Ag4HgGe2S7 in Cc, No. 9 by HSE06 -> net magnetic moment μ 0.00 μB/atom
elemental silver (Ag) in C2/m, No. 12, spin polarisation off by r2SCAN+rVV10 -> ρ 9.65 g/cc, cohesive energy 3.09 eV per atom, density of states at the Fermi level 0.292 per eV per atom; vs experiment: Ag (Fm-3m): density 10490 kg/m³ (>99% pure), cohesive energy 2.95 eV per atom (0 K)
Y3AlThGe3O14 in R-3m, No. 166, neutral O vacancy (V_O) by r²SCAN -> net magnetic moment of the vacancy supercell relative to the pristine supercell 0.00 Bohr magnetons
CsHf6Si10Te2 in P-4m2 by r²SCAN -> net magnetic moment μ 0.00 μB/atom
ordered Ge0.625Si0.375 (310) in P-43m, No. 215 by r²SCAN -> ionisation energy 5.08 eV
Hf3GeSi5 (331) in Cmcm, No. 63 by r²SCAN -> work function Φ 4.42 eV
Na3LiBi4O12 in P2_1/m, No. 11 by r2SCAN+rVV10 -> ΔHf -1.26 eV per atom
LiFeO2 in Pna21 by HSE06 -> computed electronic band gap 4.67 eV
Cs3Mo12O36(AsO4) in I23, No. 197 by a learned potential, on slabs that it relaxed and DFT didn't -> mean surface energy γ of the equilibrium morphology (slabs relaxed by ML force field, not by DFT) 0.20 J m⁻², fractional contribution of the dominant facet family to the Wulff surface area, using MLFF-relaxed rather than DFT-relaxed slabs 78 %, flatness of the Wulff construction from slabs optimized with a machine-learned interatomic potential and not with DFT 1, elongation of the equilibrium crystal shape from slabs relaxed with a machine-learned potential rather than DFT 1, equilibrium morphology sphericity (slabs optimised by ML potential, not by DFT) 0.88
KGeSi2As3 (001) in C2/m, No. 12 by r2SCAN+rVV10 -> surface energy γ 0.31 J m⁻²
Li3Ba5Ag2Te5F5 in P-4, No. 81 by HSE06 -> net magnetic moment μ 0.00 μB/atom
KRu2Sb2 in I4/mmm, No. 139 by r2SCAN+rVV10 -> ΔHf -0.18 eV per atom
Ba2Ge3SiO10 in P21 by derived from a search for surface states (r2SCAN) (remark: may differ on a face or cut of like energy) -> fraction of the bulk semilocal band gap retained at the surface 100 %
Ag22Cu8TiTa8MoTe40 in P-4 by r²SCAN -> net magnetic moment μ 0.00 μB/atom
Ti2Cu2P3 in P6_3/mmc, No. 194 by r²SCAN -> ΔHf -0.79 eV per atom
actinium triiodide (AcI3) in P2_1/m, No. 11, temperature: 300 by PET-OMat, anharmonic (SCPH), on a structure that the potential relaxed and DFT didn't -> static frequency of the softest supercell mode at 300 K from SCPH with an MLIP 4 cm⁻¹, static frequency of the softest cell-doubling mode at 300 K (SCPH, machine-learned potential) 4 cm⁻¹, lowest static optical phonon frequency at Γ, if that mode is polar (SCPH, ML potential, 300 K) 8 cm⁻¹, σ^A (300 K, SCPH, MLIP, incl. zero-point motion) 0.32, F_vib(300 K, SCPH, MLIP) -90.5 meV/atom, degree of anharmonicity σ at 300 K from SCPH with a machine-learning interatomic potential, neglecting zero-point vibrations 0.31
Cs2GeCl4 (101) in Pnma, No. 62 by r2SCAN+rVV10 -> surface energy γ 0.22 J m⁻²
Ba3Nb5O15 in P4/mbm, No. 127 by r²SCAN -> average volume per atom 13.8 Å^3/atom
Sc8C3O5 in P4_132, No. 213 by r²SCAN -> surface energy of the most stable facet and termination 1.34 J m⁻²
ordered Ge0.5Si0.5O2 in Cmmm, No. 65 by r²SCAN -> ρ 5.35 g/cc, ΔE vs. competing phases 95 meV/atom, cohesive energy 5.64 eV per atom
Na2Mo3O10 in C2/c, No. 15 by an optimally tuned hybrid (PBE-based, with a spin-orbit correction) -> computed smallest vertical gap minus fundamental gap at the optimally tuned hybrid level 0.00 eV
VRu4Ge3 in Im-3m by r²SCAN -> maximum local magnetic moment 0.80 Bohr magnetons, μ0M 0.07 T, abs((N_↑ − N_↓)/(N_↑ + N_↓)) at EF 59 %, energy advantage of parallel spin alignment over the best alternative arrangement 15 meV per magnetic atom
GaTi21O11 in R3m, No. 160 by r²SCAN -> Wulff-shape surface energy Σγ_hkl A_hkl/ΣA_hkl 1.25 J m⁻², fraction of the Wulff shape covered by the predominant {hkl} family 59 %, flatness of the Wulff polyhedron 2.8, Wulff shape elongation 1, sphericity of the Wulff shape 0.72, 5 nm particle formation energy -1.797 eV per atom
Tl3ScIn2Se6 (10-13) in P-3m1, No. 164 by r2SCAN+rVV10 -> surface energy γ 0.43 J m⁻²